At the r2SCAN+rVV10 level, antifluorite K₂S shows a C11 of 36.0 GPa, a C12 of 13.9 GPa and a C44 of 9.0 GPa.

According to r2SCAN+rVV10, BaSr5S6 [C2/m] has a C11 of 95.4 GPa, a C12 of 27.1 GPa, a C13 of 35.8 GPa, a C22 of 95.3 GPa, a C23 of 35.7 GPa and a C33 of 86.5 GPa.

At the r2SCAN level, AlMn₅ [C2/m, no. 12] shows a C11 of 167 GPa, a C12 of 3.9 GPa, a C13 of 46.1 GPa, a C22 of 186 GPa, a C23 of 27.2 GPa and a C33 of 156 GPa.

At the r2SCAN level, Fe₅Sn [C2/m, no. 12] shows a C44 of 109 GPa, a C55 of 94.5 GPa, a C66 of 45.6 GPa, a C15 of 18.6 GPa, a C25 of 25.1 GPa and a C35 of -40.0 GPa.

According to r2SCAN+rVV10, Br₂CeCl₆ [C2/c, no. 15] has a C46 of -0.2 GPa.

At the r2SCAN level, FeGa₂Mn [P4/mmm, no. 123] shows a C11 of 171 GPa, a C12 of 114 GPa, a C13 of 84.3 GPa, a C33 of 190 GPa, a C44 of 82.3 GPa and a C66 of 110 GPa.

According to r2SCAN, Sc3RuC4 [C2/m] has a C46 of 1.8 GPa.

According to r2SCAN, Au₂Nb₂Pt [Immm, no. 71] has a C44 of 112 GPa, a C55 of 26.6 GPa and a C66 of 123 GPa.

At the r2SCAN level, Ca₃Ga₄O₉ [Cmm2, no. 35] shows a C44 of 38.9 GPa, a C55 of 31.7 GPa and a C66 of 41.9 GPa.

At the r2SCAN+U level, F₅OV₂ [P1, no. 1] shows a C45 of -0.3 GPa, a C46 of -4.4 GPa and a C56 of 27.1 GPa.

At the r2SCAN level, IrLaSn [P6̄2m, no. 189] shows a C11 of 152 GPa, a C12 of 89.4 GPa, a C13 of 87.2 GPa, a C33 of 183 GPa and a C44 of 48.9 GPa.

At the r2SCAN level, Ge₃Ir₂Tb₃ [Cmcm, no. 63] shows a C44 of 58.5 GPa, a C55 of 58.2 GPa and a C66 of 51.5 GPa.

At the r2SCAN level, CuInSn [F4̄3m, no. 216] shows a C11 of 112 GPa, a C12 of 52.7 GPa and a C44 of 25.3 GPa.

At the r2SCAN+U+rVV10 level, C₄H₆FeO₆ [P2₁2₁2₁, no. 19] shows a C44 of 14.7 GPa, a C55 of 14.8 GPa and a C66 of 19.7 GPa.

At the r2SCAN+U level, CrF₂O₈P₂V [P1̄, no. 2] shows a C44 of 68.6 GPa, a C55 of 68.3 GPa, a C66 of 18.1 GPa, a C14 of -5.1 GPa, a C15 of 1.1 GPa and a C16 of -11.0 GPa.

According to r2SCAN+U+rVV10, Cr₂Cs₃I₉ [P6₃/mmc, no. 194] has a C11 of 27.2 GPa, a C12 of 9.5 GPa, a C13 of 5.8 GPa, a C33 of 26.5 GPa and a C44 of 4.5 GPa.